Computed values

| formula | symmetry | case | functional | remark | result |
|---|---|---|---|---|---|
| ordered Sn0.25Ge0.75S1.5Se0.5 | P1, #1 | - | PBEsol | - | mean electronic relative permittivity 6.540; long-wavelength refractive index (mean over directions) 2.557 |
| GeSi2N4 | P21/m | neutral N vacancy (site 2 of 4), 28-atom cell | HSE06 | doubtful: a missing or small moment may come from starting with too little spin, or none | computed widest gap near the Fermi level 1.988 eV; computed gap between filled and empty levels 0.000 eV; net spin moment of the cell 0.000 μB; largest spin moment on one atom 0.000 μB |
| ullmannite-type PdSbSe | - | - | r2SCAN | - | formation energy -0.45 eV/atom |
| ordered Ge0.2Si0.8C | I-4, #82 | - | PBEsol | - | lattice constant a 6.970 Å; lattice constant c 4.410 Å |